Rb₂K₂HgSb₂ [R3̄m] | r²SCAN+rVV10 | me* (DOS): 0.27 m_0 | effective DOS Nc (T = 300 K): 3.5e+18 cm^-3 | energy offset of the second conduction band from the first: 1.18 eV | hole mass: 2.3 m_0 | density of states effective mass of holes: 5.5 m_0 | valence band effective density of states Nv at 300 K: 3.3e+20 cm^-3
CaIrIn6 [P4/mmm] | DFT-r2SCAN (remark: metallic, and in good metals electrons carry most of the heat) | ratio of bulk to shear moduli (K/G): 2.69 | longitudinal sound velocity vL: 3.48 km s⁻¹ | transverse elastic wave velocity vt: 1.74 km s⁻¹ | Debye sound velocity vD: 1.95 km s⁻¹ | Debye characteristic temperature: 198 K | lower limit of lattice thermal conductivity: 0.45 W m-1 K-1
Na₃Bi₂ScO₆ [C2/m] | r²SCAN shifted to the HSE06 gap | long-wavelength index of refraction: 2.19 | optical permittivity ε_opt: 4.81 | optical constant n at 589 nm: 2.29 | long-wavelength Δn: 0.190 | Δn at 589 nm: 0.208 | energy at which direct absorption first reaches 1 per micrometre: 3.50 eV
Y₅AuGa₂ [I4/mcm] | DFT-r2SCAN | imaginary part of the interband dielectric function at 0.5 eV: 72 | imaginary part of the interband dielectric function at 0.75 eV: 45 | imaginary part of the interband dielectric function at 1 eV: 36 | imaginary part of the interband dielectric function at 1.25 eV: 28 | imaginary part of the interband dielectric function at 1.5 eV: 26 | imaginary part of the interband dielectric function at 2 eV: 12
SrMg₆Ga₂ [P4/mmm] | DFT-r2SCAN | maximum ρλ over the transport axes: 16.8 ×10⁻¹⁶ Ω m²
FeIr4Zn2Ge [P4/mmm] | DFT-r2SCAN | bare plasma frequency ωpl: 4.62 eV | root-mean-square Fermi velocity: 8.15 ×10⁵ m/s | ρ0λ product: 19.9 ×10⁻¹⁶ Ω m² | minimum plasma frequency: 4.13 eV | maximum Drude plasma frequency: 4.85 eV | ρ0λ along the best axis: 18.1 ×10⁻¹⁶ Ω m²
HfTi₂Al [Cmcm] | DFT-r2SCAN | mean Bader basin volume V_Bader of Hf: 20.9 Å3 | mean Bader basin volume V_Bader of Ti: 14.6 Å3 | mean Bader basin volume V_Bader of Al: 21.5 Å3
Tl₂PdPt₃S₆ [P3̄m1] | DFT-r2SCAN | theoretical bandgap: 0.5 eV